Sc$_{3}$RuCu$_{2}$ in P4/mmm by PET-OMat-S (machine-learned potential) (remark: without LO-TO splitting) => highest zone-center phonon 288 cm-1
CsRbIn$_{2}$Cl$_{6}$ in Cm by DSH => computed band gap 6.12 eV
TiMo$_{2}$Si$_{6}$ in C222 by BEEF-vdW => density of states within about 0.2 eV of the Fermi level 0.380 states/eV per atom
LiAuH$_{2}$ in R-3m, -1% uniaxial strain along [11-20] by PBEsol0 => energy relative to the unstrained cell 0.168 meV/atom, uniaxial stress, positive in tension -0.534 GPa
PbMgZn$_{2}$Se$_{2}$Te$_{2}$ in Cm, on the lattice of PbZn2CdSe2Te2 by DFT (PBEsol) (remark: without LO-TO splitting) => highest zone-center phonon 242 cm-1
Ca2CuO2F2 in I4/mmm by vdW-DF2 => lowest optical phonon at the zone centre (negative if imaginary) -123.3 cm⁻¹
AgInAu2Sn2 in R3m by AM05 => computed band gap 0.00 eV
CaPtCuSi$_{2}$ in I-4m2 by hybrid DFT (HSE06) => formation energy -0.69 eV/atom
Cs2AsCl5 in I4mm, on the lattice of Fr2AsCl5 by DFT (r2SCAN) => lowest optical phonon at the zone centre (negative if imaginary) 36.34 cm⁻¹, mean electronic relative permittivity 2.671, long-wavelength refractive index (mean over directions) 1.634, birefringence (extraordinary less ordinary index) -0.129
NiRu$_{2}$ in P-3m1 by SevenNet-l3i5 (machine-learned potential) (remark: without LO-TO splitting) => highest zone-center phonon 212 cm-1
BaSrPd$_{2}$Ga$_{2}$Sn$_{4}$ in Amm2 by DFT (r2SCAN) => density 7.050 g/cm³, mean distance to the nearest neighbour 2.765 Å, lattice constant a 6.679 Å, lattice constant b 6.684 Å, lattice constant c 11.10 Å, mean distance from the Pd site to its 5 nearest neighbours 2.653 Å
CuTe (copper(II) telluride) in P4$_{2}$/mnm by HSE03 => computed band gap 0.00 eV
Mg$_{2}$LaPt$_{2}$ in I4/mmm by DFT (PBEsol) => resistivity at 300 K 13.9 μΩ cm
Al$_{4}$PAs$_{3}$ in P-4m2, +2% biaxial strain in the (001) plane by GFN1-xTB (tight binding) => energy relative to the unstrained cell 4.220 meV/atom, mean in-plane stress, positive in tension 1.529 GPa
SrCoAl$_{6}$ in P4/mmm by hybrid DFT (HSE06) => volume 18.8 Å³/atom
Hf$_{4}$V$_{2}$CN in P-3m1 by hybrid DFT (HSE06) => density of states within about 0.2 eV of the Fermi level 0.454 states/eV per atom, spin polarisation near the Fermi level -15.03 %, largest spin moment on one atom 2.129 μB
Al$_{2}$In$_{2}$P$_{2}$AsSb in P1 by SOGGA => hole mass (harmonic mean over directions) 0.159 m_e, energy of mixing from In4P2AsSb and Al4P2AsSb in the I-4 structure -1.569 meV/atom
NiAlSb in F-43m by PET-OMat-S (machine-learned potential) => formation energy -0.33 eV/atom
CsCo$_{2}$P$_{2}$ in I4/mmm, +0.8% uniaxial strain along [001] by DFT (r2SCAN) => mean transverse strain -0.124 %
ZnAl$_{2}$Se$_{3}$S in Cm by MN15-L (remark: doubtful) => hole mass (harmonic mean over directions) 0.704 m_e
Ga$_{2}$Al$_{3}$N$_{5}$ in I4/mmm, at 8 GPa by DFT (r2SCAN) (remark: without LO-TO splitting) => highest zone-center phonon 826 cm-1
BaSr$_{3}$Sn$_{2}$Te$_{6}$ in Cm by hybrid DFT (HSE06) => computed band gap 1.87 eV
SnWS$_{4}$ in P1 by hybrid DFT (HSE06) => computed band gap 0.00 eV
Hg5Se4Te in R3m, -1.2% uniaxial strain along [0001] by DFT (PBEsol) (remark: without LO-TO splitting) => highest zone-center phonon 175 cm-1
Al$_{2}$PSb in C2/m by DFT (r2SCAN) => density of states within about 0.2 eV of the Fermi level 0.332 states/eV per atom, mean Fermi velocity 8.945 10⁵ m/s
Sc$_{2}$Ni$_{2}$GeSi in P-6m2, on the lattice of Nd2Ni2GeSi by hybrid DFT (HSE06) => density of states within about 0.2 eV of the Fermi level 0.775 states/eV per atom
PbGe$_{2}$S$_{2}$Se in Cmc2$_{1}$, on the lattice of PbSn2S2Se by PET-MAD-S 1.6 (machine-learned potential) => lowest optical phonon at the zone centre (negative if imaginary) 34.59 cm⁻¹
Ti$_{2}$Pt$_{2}$NiCuAl$_{2}$ in P-4m2 by MACE-MPA-0 (machine-learned potential) => formation energy -0.76 eV/atom
TaIrRuAl in R3m by DFT (r2SCAN) => computed band gap 0.00 eV
LuFCl$_{2}$ in C2/c by DFT (r2SCAN) => volume 19.5 Å³/atom
BiTeF in P3m1 by PBEsol+D3(BJ) (remark: doubtful: it relaxed to a cell whose proportions differ from the given one's by over 8%) => electron effective mass 0.19 m_e
α-silver gallate in R-3m, -1% uniaxial strain along [0001] by hybrid DFT (HSE06) => computed band gap 2.10 eV [experiment: unstrained AgGaO2 (α, delafossite, R-3m): band gap = 2.38 eV]